Calculated properties

LDA run on orthorhombic SnCsH (Ama2, orthorhombic), +0.75% shear strain between [010] and [100] (remark: without LO-TO splitting) finished: highest-frequency Γ mode without LO–TO splitting = 1517 cm^-1
HSE06 run on rhombohedral GaSc₃LaN₅ (R3m, rhombohedral) finished: calculated smallest direct gap = 1.617 eV